Q: What does DFT-HSE06 give for CsAg(NO3)2 (space group C2/m)?
A: The calculated energy band gap is 4.49 eV.

Q: What does G0W0@r²SCAN give for Pt2AgCd4 (space group R-3m, no. 166) (start: r²SCAN)?
A: The G0W0 quasiparticle lifetime of electrons 2 eV above the Fermi level is 10.4 fs, the G₀W₀ IMFP for 2 eV electrons is 13.8 nm, the hot-hole lifetime at 2 eV (G0W0) is 13.4 fs, the hole λ_inel (2 eV, G₀W₀) is 2.8 nm and the G₀W₀ IMFP for 5 eV electrons is 3.26 nm.

Q: What does DFT-r2SCAN give for the (010) facet of MnFeGa (space group Pnma, no. 62)?
A: The γ_surf is 1.86 J/m^2.

Q: What does DFT-r2SCAN give for the (102) facet of Fe6AlGe (space group P4/mmm, no. 123)?
A: The γ_surf is 2.13 J/m^2.

Q: What does HSE06+D3 give for CeSCl (space group Pbca)?
A: The calculated energy band gap is 3.00 eV.

Q: What does DFT-r2SCAN give for Sr3GaN3 (space group P63/m, no. 176)?
A: The ΔEf is -0.81 eV per atom.

Q: What does Boltzmann equation in PET-MAD, on a structure that the potential relaxed and DFT didn't give for Cu2GeSe3 (space group Cc) (temperature: 300)?
A: The mean ratio of phonon linewidth to phonon frequency at 300 K from the Boltzmann equation with MLIP force constants is 3.66 %, the relative contribution of four-phonon processes to the scattering of heat-carrying modes at 300 K, from the Boltzmann transport equation with a machine-learned potential is 14.6 % and the MFP below which phonons contribute 50% of κ_lat at 300 K (ML potential, BTE) is 80.4 nm.

Q: What does HSE06 with spin-orbit coupling where it matters, over all directions give for Na2ReBr6 (space group P21/c) (carriers: electrons) (remark: without spin-orbit coupling)?
A: The effective mass of electrons is 3.62 m_e.

Q: What does r²SCAN+rVV10, for the best-conducting or the mean polarisation give for Mg3Bi2O (space group Cmcm, no. 63)?
A: The Epl of the lowest plasmon mode (best-conducting or average polarization) is 2.57 eV.

Q: What does DFT-r2SCAN give for NaGe3P3 (space group Pmc21)?
A: The proportion of the positive part of the thermal expansion coefficient α at 300 K cancelled by phonons with Grüneisen parameter γ < 0, from the r2SCAN functional is 0.00 %, the r2SCAN full-QHA average linear CTE at 300 K is 15.3 10⁻⁶/K, the r2SCAN linear thermal expansion coefficient (LTEC) along the direction of maximum expansion at 300 K is 19.8 10⁻⁶/K, the minimum eigenvalue of the thermal expansion tensor at T = 300 K calculated with r2SCAN is 6.9 10⁻⁶/K and the minimum axial CTE at 300 K (r2SCAN) is 6.9 10⁻⁶/K.

Task: estimate the DFT-r2SCAN result for Mn3PaO6 (space group P1, no. 1).
Answer: shear elastic modulus 43 GPa and elastic modulus (E) 116 GPa

Q: What does DFT-r2SCAN give for chalcopyrite copper aluminum telluride?
A: The r2SCAN electron-phonon coupling constant λ at a doping of 0.05 holes per atom is 0.149, the Allen–Dynes log-average phonon frequency (0.05 holes/atom, r2SCAN) is 10.9 meV, the anisotropic Tc at a doping of 0.05 holes per atom (r2SCAN) is 0.0 K and the r2SCAN-calculated critical temperature for superconductivity at a hole doping level of 0.05 per atom is 0.0 K.